{"formula": "zinc chloride", "case": "two-dimensional structure, in-plane ε_xx = ε_yy = +1.5%", "xc": "PBEsol+U", "minimum optical phonon frequency ω_min at the Γ point (imaginary modes negative) [cm^-1]": 127.6}
{"formula": "AuSbTe2", "sg": "Cmmm", "xc": "DFT (PBEsol)", "minimum optical phonon frequency ω_min at the Γ point (imaginary modes negative) [cm^-1]": 58.65}
{"formula": "Pb3Sn3Se2Te4", "sg": "C2/m", "xc": "DFT (PBEsol)", "ΔE_f [eV atom⁻¹]": -0.37}
{"formula": "ThBi", "sg": "#221", "xc": "DFT (r2SCAN)", "density of electronic states g(E) within roughly 0.4 eV on either side of the Fermi level [states/eV per atom]": 0.907}
{"formula": "BaSrCa4O6", "sg": "#12", "xc": "DFT (r2SCAN)", "calculated minimum direct band gap [eV]": 3.522}
{"formula": "YScZnIn", "sg": "P4/nmm", "xc": "PET-MAD-S 1.6 (machine-learned potential)", "atomic volume [A^3/atom]": 22.5}
{"formula": "Mn2RuAuSb2", "sg": "#115", "xc": "PBEsol+DMFT", "largest long-lived d-shell local moment in the paramagnetic state [μB]": 3.772, "max. instantaneous d moment [μB]": 3.887}
{"formula": "EuFCl", "sg": "P4/nmm", "case": "+1% uniaxial strain along [001]", "xc": "DFT (r2SCAN)", "calculated band gap [eV]": 0.89}
{"formula": "MnFe8Pt3Pd4", "sg": "#99", "xc": "DFT (r2SCAN)", "density of electronic states g(E) within roughly 0.4 eV on either side of the Fermi level [states/eV per atom]": 0.610, "spin polarization near the Fermi level [%]": -55.47, "G_H [GPa]": 77.53, "Hill-averaged Young's modulus [GPa]": 203.7, "elastic constant C11 [GPa]": 333.5, "elastic constant C12 [GPa]": 77.26}
{"formula": "Cu4AuIn", "sg": "#12", "xc": "DFT (r2SCAN)", "⟨d_NN⟩ (Cu site, 12-fold coordination) [Å]": 2.716}
{"formula": "Ta3WC4", "sg": "#221", "xc": "DFT (LDA)", "density of electronic states g(E) within roughly 0.2 eV on either side of the Fermi level [states/eV per atom]": 0.358}
{"formula": "Ca3Zn3Hg", "sg": "#44", "xc": "PET-OMAD-S (machine-learned potential)", "atomic volume [A^3/atom]": 24.1}